Computed values

DFT-HSE06 run on interstitial F in amorphous InGaZnO4 of low density (5.24 g/cm³), at a site where it rests at charge -1 as a fluoride ion, with F bonded to Ga at 1.85 Å, Zn at 2.17 Å, Fermi level at the conduction band minimum, against ½F2 (remark: a learned potential made the glass; not checked against measurements; one site in one model) finished: formation energy (charge -1) = -3.59 eV